{"compound": "GaAl4As5", "space_group": "Cm", "method": "r²SCAN", "remark": "doubtful", "electron effective mass m* [m₀]": 0.33}
{"compound": "S4 Ta1 W1", "space_group": "P-6m2, #187", "method": "GGA-PBE", "D(E) averaged from about 0.4 eV below to about 0.4 eV above EF [states/eV per atom]": 0.333}